When Na4MgFe3P4O16 [P-1, #2] is calculated with r²SCAN+U, the ΔHf is -2.4 eV atom⁻¹.